Within harmonic transition-state theory on rev-vdW-DF2, the reaction SiI2CH2CHCH2* → SiICH2CHCH2* + I* on Si-terminated PtSi(011) (axes b < a < c) (remark: this method missed its lab check on barriers) is found to have a log10 of the rate constant of the forward reaction in s⁻¹ at 200 °C of 10.9, a log10 of the rate constant of the forward reaction in s⁻¹ at 300 °C of 11.2, a log10 of the rate constant of the forward reaction in s⁻¹ at 400 °C of 11.4 and a common logarithm of the rate constant of the back reaction in s⁻¹ per site, at 300 °C and unit coverages of 8.0.
Within r2SCAN, (10-10) cleavage through a layer of substitutional Mg on Al sites in AlN (space group No. 186) (hexagonal wurtzite, magnesium sheet concentration 1.62 atoms per nm² or 1 for every 4 primitive 2D cells, uncharged cell, split between atomic planes spaced 1.79 Å, each surface exposing both Al and N) is found to have a cohesive stress at a rigid separation of 0.25 Å of 35.6 GPa, a cohesive stress at a rigid separation of 0.45 Å of 41.4 GPa, a cohesive stress at a rigid separation of 0.65 Å of 39.1 GPa, a cohesive stress at a rigid separation of 0.9 Å of 32.1 GPa, a cohesive stress at a rigid separation of 1.4 Å of 17.8 GPa and a cohesive stress at a rigid separation of 2.2 Å of 5.75 GPa.
Within r2SCAN on r2SCAN+rVV10 geometries, an N atom (in C10H29N4Ta; bonded to 2 C and Ta) of reacted Ta(NtBu)(NMe2)3 (turned into C10H29N4Ta (with H2 from the slab, on O)) on α-cristobalite SiO2(101) with 4.9 single silanols per nm² (coverage 0.61 per nm²) (remark: other products may be lower) is found to have a Bader atomic charge q(N) in the electronic ground state of -1.25 e, a net Bader charge of the core-ionized nitrogen atom, core-hole charge included of -1.18 e and a number of electrons gained by the adsorbate on core-hole formation from Bader analysis, which overestimates the charge transfer of 0.14.
Within r2SCAN+rVV10, H2S/Si(111):CH3, with each top-layer Si bonded to a single CH3 (undissociated, 0.87 molecules/nm²) is found to have a minimum non-bonding separation of adsorbate S from surface H of 3.02 Å and a maximum adsorption-induced S–H bond length change of 0.002 Å.
Within HSE06+rVV10 on r2SCAN+rVV10 geometries, one Sn adatom on a free-standing one-layer h-BN sheet with a single B vacancy whose 3 rim atoms are O in place of the host atoms (remark: the same calculation in r2SCAN+rVV10 missed its lab check) is found to have an adsorption energy at the most stable site, relative to the isolated atom (positive = bound) of 0.57 eV, an energy at the penetration transition state, referenced to the free atom of 4.38 eV, an energy of the lowest-energy site referenced to the adatom on the pristine sheet of -0.03 eV and a saddle-point energy for permeation through the sheet, relative to an adatom on the pristine sheet of 4.91 eV.
the reaction MoOI* → MoO* + I* on Mo(321) was studied in harmonic transition-state theory on optB88-vdW//rev-vdW-DF2 (remark: the same calculation in rev-vdW-DF2 missed its lab check on barriers; an earlier saddle may be higher), where its log10 of the rate constant of the forward reaction in s⁻¹ at 200 °C equals 11.0, its log10 of the rate constant of the forward reaction in s⁻¹ at 300 °C equals 11.2, its log10 of the rate constant of the forward reaction in s⁻¹ at 400 °C equals 11.3 and its common logarithm of the rate constant of the back reaction in s⁻¹ per site, at 300 °C and unit coverages equals 11.0.
Within harmonic transition-state theory on optB88-vdW//rev-vdW-DF2, dissociation of cyclo[CH(SiCl2)CHCHCHCH]* into cyclo[CH(SiCl)CHCHCHCH]* and Cl* on the Ni-terminated (100) slab of δ-Ni2Si (b < a < c) (remark: the same calculation in rev-vdW-DF2 missed its lab check on barriers) is found to have a log10 of the rate constant of the forward reaction in s⁻¹ at 200 °C of 9.9, a log10 of the rate constant of the forward reaction in s⁻¹ at 300 °C of 10.4, a log10 of the rate constant of the forward reaction in s⁻¹ at 400 °C of 10.7 and a common logarithm of the rate constant of the back reaction in s⁻¹ per site, at 300 °C and unit coverages of 10.7.
Within B3LYP-D4/C-PCM, the intermediate in the aqueous cleavage of the Si-O bond of Si(CH3)2(OH)-OSi(OH)3 (a cluster model of a low-k organosilicate) by water (helped by H3PO4) (3 further explicit waters, etchant at 1 mol/L, associative path; at this point: adduct) is found to have a Si–O_LG distance (LG: leaving group) of 2.005 Å.
Ti(CH3)2 adsorbate on Al3Ti(110), Al-terminated was studied in optB88-vdW//rev-vdW-DF2 (remark: the same calculation in rev-vdW-DF2 missed its lab check), where its ΔEf (vs. Ti(s), CH4(g), H2(g)) equals 0.53 eV.
Within HSE06, the point defect N(O) in c-In2O3 (charge +3, spin 1, about C1 symmetry, nucleus: In with 5 O at 2.09 to 2.17 Å, 2.58 Å from the atom with the most spin) is found to have a quadrupolar coupling constant CQ of ¹¹⁵In of 210 MHz, a quadrupolar asymmetry parameter ηQ of 0.22, a spin-up minus spin-down electron count in the atom's Voronoi cell of 0.013 electrons, an atomic s spin population ρs (PAW sphere) of -0.002 electrons, a Np↑ − Np↓ in the atom's PAW sphere of 0.002 electrons and a d-orbital spin population in the atom's PAW sphere of 0.007 electrons.
the gas-phase dissociative ionization e⁻ + ScCl3(NCMe) → ScCl3 + MeCN⁺ + 2 e⁻ (NCMe: acetonitrile) was studied in PBE0-D3(BJ)//ωB97X-D3(BJ) (remark: not checked against measurements), where its Eth (thermochemical, 0 K) equals 13.16 eV.
Within PBE0-D3(BJ)//ωB97X-D3(BJ), gaseous TaOCl (name: chlorooxotantalum) (remark: not checked against measurements; a ground state's spin is unsure; lacks the spin-orbit correction) is found to have a vertical ionization potential of 8.00 eV, an adiabatic IP of 7.83 eV, a vertical electron affinity of 1.53 eV and an EA_ad of 1.65 eV.
a 6-atom Cu cluster on bare hexagonal La2O3(0001) (adsorbed without reacting with the surface) was studied in HSE06+D3(BJ)//r2SCAN+rVV10 (remark: the same calculation in r2SCAN+rVV10 missed its lab check), where its energy of the heaped or upright form less the flat-lying form equals 0.19 eV.
Within r2SCAN+rVV10//rev-vdW-DF2, the formation of MoNF3* and F* from MoNF4* on the Mo/N-terminated β-Mo2N(001) slab (remark: the same calculation in rev-vdW-DF2 missed its lab check; the barrier may be too low, as DFT didn't follow the whole path) is found to have a forward activation barrier from the adsorbed reactant of 0.33 eV.
the initially clean α-Al2O3(0001) surface with 7.3 O atoms per nm² each replaced by 2 Cl (simulation cell with a 1.37 nm² cross-section parallel to the surface) was studied in r2SCAN+rVV10 (remark: a rebuilt layer, which a real surface needn't reach), where its pre-modification mean Bader charge of surface Al that becomes bonded to 1 added Cl equals 2.60 e, its mean QTAIM (Bader) atomic charge of surface Al in the modified surface, 1 added Cl attached equals 2.58 e, its mean Al–O back-bond length before modification, for back bonds that stay intact, surface Al bonded to 1 of the added Cl equals 1.901 Å and its average backbond length to O after the modification for surface Al bound to 1 of the added Cl (intact backbonds only) equals 1.875 Å.
Within optB88-vdW//rev-vdW-DF2, atomic Cl adsorbed on Si/Ti-terminated C54-TiSi2(131) (axes a < b < c) (remark: the same calculation in rev-vdW-DF2 missed its lab check) is found to have a surface binding energy of the adsorbate, Eb (negative if bound) of -4.31 eV and a ΔE_form (ref. HCl(g) and H2(g)) of -2.11 eV.
Within r2SCAN on r2SCAN+rVV10 geometries, an O atom (bonded to C and Si, and to Hf of the surface) of intact adsorbed SiMe3(OEt) on hydroxylated m-HfO2(-111) slab with 2.3 singly coordinated and 2.3 bridge-bonded OH groups per nm² of surface (adsorbate coverage of 0.76 per nm²) is found to have a Bader atomic charge q(O) in the electronic ground state of -1.38 e, a net Bader charge of the core-ionized oxygen atom, core-hole charge included of -0.81 e and a number of electrons gained by the adsorbate on core-hole formation from Bader analysis, which overestimates the charge transfer of 0.13.
a suspended 8-cation-layer-thick TiO2 membrane cut parallel to the (100) plane of anatase (I41/amd) (biaxially strained by -2%, no adsorbates) was studied in r2SCAN+rVV10 (remark: not checked against measurements), where its mean Bader charge of the cations in cation layer 1, counted inward from the surface and averaged over the two faces equals 2.27 e, its mean Bader charge of the cations in cation layer 2, counted inward from the surface and averaged over the two faces equals 2.33 e, its mean Bader charge of the cations in cation layer 3, counted inward from the surface and averaged over the two faces equals 2.36 e and its mean Bader charge of the cations in cation layer 4, counted inward from the surface and averaged over the two faces equals 2.36 e.
the gas-phase reaction SnF3 → SnF2 + F was studied in PBE0-D3(BJ), where its enthalpy of bond dissociation at 298 K equals 254.0 kJ mol⁻¹ and its ΔS of reaction at T = 298 K and p = 1 bar equals 125 J/(mol K).
Within rev-vdW-DF2, *CH3CH(CH3)CH2CH(CH3)CH3 → *CH3CH(CH3)CH2C(CH3)CH3 + *H over Ru(0001) (remark: not checked against measurements) is found to have a reaction energy relative to isolated adsorbed species, without coadsorbate interactions of 0.07 eV.
the reaction of HF with SiH(OH)(GeH3)2 in water to give SiHF(OH)(GeH3) and GeH4 (pure water as a continuum only, non-dissociated solutes at 1 mol/L) was studied in LC-ωPBE-D3(BJ)/SMD//B3LYP-D4 (remark: checked against only a few measurements; the continuum hydrates HF too weakly), where its Gibbs free energy of reaction at 25 °C equals -119.5 kJ mol⁻¹.
Within LC-ωPBE-D3(BJ)/SMD//B3LYP-D4, the cleavage of the Si–O bond by H2O2 (O–O bond retained) in water for the Si(OH)3-OSi(OH)3 cluster model of SiO2 (3 added explicit waters, c(etchant) = 1 mol/L, associative path instead of the lowest path located) (remark: this method missed its lab check) is found to have a Δ‡G at 25 °C (greatest increase from the reactants or any preceding local minimum) of 85.7 kJ mol⁻¹.
Within B2GP-PLYP-D3(BJ)//ωB97X-D3(BJ), the gas-phase dissociative electron attachment e⁻ + SiHEt → SiEt + H⁻ (remark: not checked against measurements) is found to have an Eth (thermochemical, 0 K) of 2.57 eV.
An H atom (of a hydroxyl; nearest O at 1.058 and 1.32 Å; its O has In at 2.08 Å (which has 6 O), In at 2.17 Å (6 O), In at 2.18 Å (6 O)) at interstitial H (charge -1; as a hydroxyl; nearest metals Ga at 2.5 Å, Ga at 2.5 Å, In at 2.5 Å, In at 2.6 Å and In at 2.7 Å) in amorphous InGaO_x (In/Ga = 3/1) was studied in HSE06 on r2SCAN geometries (remark: such values missed their lab check, which had only other elements; a learned potential made the glass; metals trap two of the electrons, and in HSE06 such forms are almost never as stable as charge +1), where its ²H C_Q equals 0.096 MHz and its ηQ equals 0.19.